First-principles data

* Ga2SeS2 [Cc]: r²SCAN root-mean-square displacement of Ga along one axis at 0 K 0.045 angstrom, root-mean-square displacement of Se along one axis at 0 K 0.043 angstrom, root-mean-square displacement of S along one axis at 0 K 0.055 angstrom
* Ba₂ZnHfS₅ [No. 36]: r²SCAN+rVV10 root-mean-square displacement of Ba along one axis at 0 K 0.040 angstrom, root-mean-square displacement of Zn along one axis at 0 K 0.051 angstrom, root-mean-square displacement of Hf along one axis at 0 K 0.035 angstrom, root-mean-square displacement of S along one axis at 0 K 0.052 angstrom
* MnFe2Sn3 [Cmmm]: r²SCAN root-mean-square displacement of Mn along one axis at 0 K 0.041 angstrom, root-mean-square displacement of Fe along one axis at 0 K 0.042 angstrom, root-mean-square displacement of Sn along one axis at 0 K 0.038 angstrom
* w-boron arsenide: r²SCAN root-mean-square displacement of B along one axis at 0 K 0.053 angstrom, root-mean-square displacement of As along one axis at 0 K 0.033 angstrom
* YCrTiO₅ [No. 55]: r²SCAN+U root-mean-square displacement of Y along one axis at 0 K 0.036 angstrom, root-mean-square displacement of Cr along one axis at 0 K 0.036 angstrom, root-mean-square displacement of Ti along one axis at 0 K 0.037 angstrom, root-mean-square displacement of O along one axis at 0 K 0.055 angstrom
* Mg(NO₃)₂·2H₂O [No. 14]: r²SCAN+rVV10 root-mean-square displacement of Mg along one axis at 0 K 0.056 angstrom, root-mean-square displacement of N along one axis at 0 K 0.056 angstrom, root-mean-square displacement of H along one axis at 0 K 0.156 angstrom, root-mean-square displacement of O along one axis at 0 K 0.070 angstrom
* Y₂FeCrO₆ [No. 14]: r²SCAN+U root-mean-square displacement of Y along one axis at 0 K 0.036 angstrom, root-mean-square displacement of Fe along one axis at 0 K 0.038 angstrom, root-mean-square displacement of Cr along one axis at 0 K 0.035 angstrom, root-mean-square displacement of O along one axis at 0 K 0.054 angstrom
* manganese bismuth telluride (Bi₂MnTe₄) [No. 166]: r²SCAN+rVV10 root-mean-square displacement of Bi along one axis at 0 K 0.038 angstrom, root-mean-square displacement of Mn along one axis at 0 K 0.054 angstrom, root-mean-square displacement of Te along one axis at 0 K 0.041 angstrom
* Pt2SnS6 [C2/m]: r²SCAN+rVV10 root-mean-square displacement of Pt along one axis at 0 K 0.028 angstrom, root-mean-square displacement of Sn along one axis at 0 K 0.037 angstrom, root-mean-square displacement of S along one axis at 0 K 0.047 angstrom
* CsAg₂I₃ [No. 62]: r²SCAN+rVV10 root-mean-square displacement of Cs along one axis at 0 K 0.058 angstrom, root-mean-square displacement of Ag along one axis at 0 K 0.057 angstrom, root-mean-square displacement of I along one axis at 0 K 0.053 angstrom
* SrAg₂O₄ [No. 88]: r²SCAN root-mean-square displacement of Ag along one axis at 0 K 0.033 angstrom, root-mean-square displacement of Sr along one axis at 0 K 0.040 angstrom, root-mean-square displacement of O along one axis at 0 K 0.056 angstrom
* BaTi4O9 [Pmmn]: r²SCAN root-mean-square displacement of Ba along one axis at 0 K 0.045 angstrom, root-mean-square displacement of Ti along one axis at 0 K 0.039 angstrom, root-mean-square displacement of O along one axis at 0 K 0.058 angstrom
* SrNiTeO₆ [No. 149]: r²SCAN+U root-mean-square displacement of Sr along one axis at 0 K 0.041 angstrom, root-mean-square displacement of Ni along one axis at 0 K 0.034 angstrom, root-mean-square displacement of Te along one axis at 0 K 0.029 angstrom, root-mean-square displacement of O along one axis at 0 K 0.055 angstrom
* ZrO2 [Pca21]: r²SCAN root-mean-square displacement of Zr along one axis at 0 K 0.032 angstrom, root-mean-square displacement of O along one axis at 0 K 0.053 angstrom
* Rb₂Gd₄Cu₄S₉ [No. 12]: r²SCAN root-mean-square displacement of Rb along one axis at 0 K 0.050 angstrom, root-mean-square displacement of Gd along one axis at 0 K 0.035 angstrom, root-mean-square displacement of Cu along one axis at 0 K 0.055 angstrom, root-mean-square displacement of S along one axis at 0 K 0.051 angstrom
* Y₂Mn₂O₇ [No. 227]: r²SCAN+U root-mean-square displacement of Y along one axis at 0 K 0.037 angstrom, root-mean-square displacement of Mn along one axis at 0 K 0.034 angstrom, root-mean-square displacement of O along one axis at 0 K 0.052 angstrom